Computed values

Crystal & Symmetry & Method & Result \\
\hline
SrMn$_2$(PO$_4$)$_2$ & R$\bar{3}$ & r2SCAN+U & mean spins with what they induce (Mn) 5 μB \\
Na$_2$CuCl$_4$ & C2/m & r2SCAN+U & mean spins with what they induce (Cu) 1 μB \\
GdCuOSe & P4/nmm & DFT-r2SCAN & mean spins with what they induce (Gd) 7 μB \\
Rb3Gd(PO4)2 & P-3m1 & DFT-r2SCAN & mean spins with what they induce (Gd) 7 μB \\